Computed values

| Formula | Symmetry | System | Method | Remark | Result |
|---|---|---|---|---|---|
| monolayer MoS<sub>2</sub> with 5.7 O per nm² adsorbed | - | reaction 1/2 O2(g) → O(surface), surface area of 1.40 nm² per cell | r2SCAN+rVV10 | not checked against measurements; a rebuilt layer, which a real surface needn't reach | average reaction energy from zero to this coverage -1.03 eV; mean energy change of the reaction on going from 2.9 nm⁻² to this coverage -1.55 eV |
| a free-standing (100) film of 6 cation layers cut from polar orthorhombic (Pca21) Hf0.5Zr0.5O2 | - | polar axis c, Hf and Zr in alternate planes, 1×2 cell, bare, doped with 2 La for Hf and 1 O vacancy per 51 Å² cell, dopants in the second cation layer at the face with the lower vacuum level before doping | PBEsol on r2SCAN+rVV10 geometries | not checked against measurements | solution energy (hexagonal La<sub>2</sub>O<sub>3</sub> consumed, monoclinic HfO<sub>2</sub> formed) 0.617 eV per La; vacuum-level step of the doped film minus that of the undoped film (each as the originally higher-level face minus the other) 0.82 eV |
| polar orthorhombic (Pca21) Hf0.5Zr0.5O2 with Ba on 3.12% of the cation sites and compensating vacancies on 1.56% of the O sites | - | (001) film at -2% biaxial strain, one quasi-random Zr16Hf15BaO63 cell, single domain, axis 1 the long one and 3 along the polarization as counted from fluorite | DFT-r2SCAN | not checked against measurements | piezoelectric stress coefficient e<sub>31</sub> -0.97 C/m²; piezoelectric stress coefficient e<sub>32</sub> -1.78 C/m²; piezoelectric stress coefficient e<sub>15</sub> -0.09 C/m²; piezoelectric stress coefficient e<sub>24</sub> 0.73 C/m² |
| clean (110) surface of NiAl | - | bis(cyclopentadienyl)ruthenium adsorbed, A = 0.92 nm² per cell | optB88-vdW//r2SCAN+rVV10 | not checked against measurements | energy of molecular adsorption, with negative values meaning bound -0.72 eV |
| zinc-blende InP | F-43m | Fe on In's site, charge -1, 4 unpaired electrons, no free-carrier scattering | r2SCAN + T-matrix and Boltzmann transport | this method missed its lab check on dopants that give free carriers; the defect's scattering is probably a little low; leaves out scattering by the defect's spin or reorientation | defect density required to reduce the lattice thermal conductivity by 10% at 300 K 9.5e+18 per cm³; defect density required to reduce the lattice thermal conductivity by 50% at 300 K 1.4e+20 per cm³ |
| the aqueous cleavage of the Si-N bond of Si(OH)2F-NHSiH3 (a cluster model of silicon nitride) by HF2⁻ | - | 3 further explicit waters, etchant at 1 mol/L, associative path | ωB97M-V/SMD//B3LYP-D4 | this method missed its lab check; ωB97M-V's Si-N barriers are far below those from measured etch rates | effective activation Gibbs energy at 25 °C (maximum rise above the lowest preceding minimum, reactants included) 35.9 kJ/mol; decadic logarithm of the Eyring–Polanyi rate per bond in s⁻¹ at 25 °C with etchant at 1 mol dm⁻³ 6.5; log_10 of the per-bond second-order Eyring rate constant (M⁻¹ s⁻¹) at 25 °C in the dilute limit 6.5 |
| reaction Ru(dmbd)(CO)3* → Ru(CH3C(CH)C(CH2)CH3)(CO)3* + H* on Ru(0001) precovered with 5.0 O per nm² | - | 1.59 nm² cell, dmbd: 2,3-dimethylbutadiene | rev-vdW-DF2 | this method missed its lab check on clean surfaces' barriers; it binds differently on the clean surface | change in apparent activation energy relative to the clean surface, both measured from the gas phase 1.45 eV |
| interstitial O at the asymmetric 48.9° grain boundary (1 -4 0)/(-10 -2 7) (Σ51) in bcc Mo | - | site ranked 1 of 121 from the most stable by a learned potential, 0.81 solute atoms per nm² | DFT-r2SCAN | not checked against measurements | energy of segregation from the most favorable bulk Mo site (negative for exothermic segregation) -2.91 eV |
| β-gallium(III) oxide | C2/m | Na at the Ga position, charge -1, spin 1/2, on the Ga site with 6 O at a mean 2.00 Å, about C1 symmetry, nucleus: Ga with 4 O at 1.81 to 1.90 Å, 1.9 Å from the atom with the most spin | PBEsol on HSE06 geometries | - | e²qQ/h for ⁶⁹Ga 18.5 MHz; Voronoi spin population of the atom -0.003 electrons |
| baddeleyite-type (P21/c) Hf<sub>0.5</sub>Zr<sub>0.5</sub>O<sub>2</sub> with 12.5% Mo substitution and 6.25% charge-compensating vacancies, both as a share of cation sites | - | zero stress, one Zr<sub>14</sub>Hf<sub>12</sub>Mo<sub>4</sub>O<sub>64</sub> special quasirandom structure (SQS) | DFT-PBEsol | not checked against measurements | mean electronic dielectric constant 5.43 |
| amorphous InGaZnO4 of low density (4.75 g/cm³) | - | 12 O atoms (those within 4 Å of the defect) at an O vacancy holding one H (charge +1; as H on metal; the missing O was bonded to 3 In; nearest metals In at 2.0 Å, In at 2.2 Å, In at 2.3 Å, Ga at 3.2 Å and Zn at 3.6 Å) | DFT-r2SCAN | not checked against measurements; a learned potential made the glass; without the cell's charged background, about 0.2 eV higher per unit of positive charge | average initial-state O 1s core-level binding energy shift relative to the same atoms in the defect-free structure 0.21 eV |
| Si(001)-(2×1):H surface, apart from the reacting sites | - | reaction PH3(g) → PH2* + H* (dissociative adsorption) at the two atoms of one dimer (bare Ge and bare Ge), A = 2.36 nm² per surface cell | ωB97M-V//r2SCAN+rVV10 with a CCSD(T) cluster correction | not checked against measurements | ΔE<sub>ads</sub> before reaction (negative if bound) -0.96 eV; reaction energy with the separated reactants as the zero of energy, to the product -1.90 eV |